{"formula": "near-interface In_Hf in an a-HfO2/a-In3GaZn2O8 stack", "case": "distance to interface 2 = 2.1 Å, in a-HfO2, O coordination number 7", "xc": "HSE06", "remark": "one site in one model; a metastable level; involves a charge at which the stack's own anions bond to each other; this method missed its lab check", "thermodynamic transition level ε(+1/0) relative to the valence band maximum of amorphous In3GaZn2O8 [eV]": 1.70, "energy from the +1/0 transition level up to the amorphous In3GaZn2O8 CBM [eV]": 0.56, "thermodynamic transition level ε(+1/0) relative to the valence band maximum of amorphous HfO2 [eV]": 1.64, "energy from the +1/0 transition level up to the amorphous HfO2 CBM [eV]": 3.91}
{"formula": "near-interfacial O_i defect in an a-Al2O3/a-In3GaZn2O8 stack", "case": "2.4 Å into amorphous In3GaZn2O8 from interface 1, bonded to 2 Ga + 1 O at charge +2 and to 2 Ga + 1 Zn at charge -2", "xc": "r²SCAN", "remark": "one site in one model; a metastable level in HSE06; the glass itself may hold the carrier; the defect moves or rebonds away from this site; its depth differs with its charge; the same calculation in HSE06 missed its lab check", "thermodynamic transition level ε(0/-1) relative to the valence band maximum of amorphous In3GaZn2O8 [eV]": 0.94}